{"formula": "Sc₃Se", "sg": "Pnma", "case": "indium atom occupying a scandium lattice site (14-fold site), 1 in 24", "xc": "SevenNet-0 (machine-learned potential)", "substitution energy [eV]": -0.59}
{"formula": "CoKRb₂H₆", "sg": "Fm3̄m", "case": "cesium atom occupying a rubidium lattice site, 1 in 8", "xc": "PET-OMAD-S (machine-learned potential)", "substitution energy [eV]": 0.01}
{"formula": "BaTiO₃ (BTO)", "sg": "C222₁", "case": "yttrium atom occupying a barium lattice site (site 1 of 2), 1 in 6", "xc": "AM05", "remark": "doubtful: it includes the strain energy of another functional's geometry", "substitution energy [eV]": 0.28}
{"formula": "Ga₆Ag", "sg": "P4/mmm", "case": "aluminum atom occupying a gallium lattice site (12-fold site), 1 in 24", "xc": "r2SCAN+SOC", "substitution energy [eV]": -0.14}
{"formula": "Ga₉Pt₂Ca₃", "sg": "C2/m", "case": "magnesium atom occupying a calcium lattice site (16-fold site), 1 in 6", "xc": "r2SCAN+D3(BJ)+SOC", "remark": "doubtful: it includes the strain energy of another functional's geometry", "substitution energy [eV]": 1.94}
{"formula": "Bi₃IrO₇", "sg": "Cmcm", "case": "selenium atom occupying a bismuth lattice site (4-fold site), 1 in 12", "xc": "r2SCAN", "remark": "doubtful: the cell's symmetry or starting geometry may have kept it from a lower structure", "substitution energy [eV]": 3.25}
{"formula": "ZrHf₂ScN₄", "sg": "P2/m", "case": "sulfur atom occupying a nitrogen lattice site (next to 3 Hf, 1 Sc and 2 Zr), 1 in 16", "xc": "MACE-MPA-0 (machine-learned potential)", "substitution energy [eV]": 2.24}
{"formula": "ScZrPd4Ga2", "sg": "P-6m2", "case": "Ag substituting for Pd (next to 3 Ga, 4 Pd, 3 Sc and 1 Zr), 1 in 16", "xc": "r2SCAN+SOC", "remark": "doubtful: it includes the strain energy of another functional's geometry", "substitution energy [eV]": 1.23}
{"formula": "In₄Zn₃AgBa₂", "sg": "C222", "case": "aluminum atom occupying an indium lattice site (site 2 of 3), 1 in 12", "xc": "PET-MAD-S 1.6 (machine-learned potential)", "substitution energy [eV]": 0.48}
{"formula": "Al₂In₂BAs₅", "sg": "R3m", "case": "lead atom occupying an indium lattice site (site 2 of 2), 1 in 8", "xc": "LDA", "remark": "doubtful: it includes the strain energy of another functional's geometry", "substitution energy [eV]": 1.34}
{"formula": "CdIn₂O₄ (cadmium indate)", "sg": "I4₁/amd", "case": "platinum atom occupying a cadmium lattice site, 1 in 4", "xc": "BEEF-vdW", "remark": "doubtful: it includes the strain energy of another functional's geometry", "substitution energy [eV]": 4.36}
{"formula": "C15 NbCr2", "sg": "Fd-3m", "case": "Pb substituting for Nb, 1 in 8", "xc": "r2SCAN", "substitution energy [eV]": 1.48}
{"formula": "Al₂Nb₃C", "sg": "P4₁32", "case": "gallium atom occupying an aluminum lattice site, 1 in 8", "xc": "r2SCAN", "substitution energy [eV]": 0.04}
{"formula": "RhLaSi", "sg": "P2₁3", "case": "tin atom occupying a silicon lattice site, 1 in 8", "xc": "AM05", "remark": "doubtful: it includes the strain energy of another functional's geometry", "substitution energy [eV]": 0.87}
{"formula": "PbSi₂C₃", "sg": "P3m1", "case": "phosphorus atom occupying a silicon lattice site (site 1 of 4), 1 in 12", "xc": "PBEsol", "substitution energy [eV]": 1.57}
{"formula": "Ca3Au8Si3", "sg": "P-1", "case": "Ag substituting for Au (site 4 of 4), 1 in 16", "xc": "PBEsol", "substitution energy [eV]": 0.23}